Computed values

TiHfLa3LiO9 (Pc, No. 7) by r²SCAN → magnetization M 0.0 μB/atom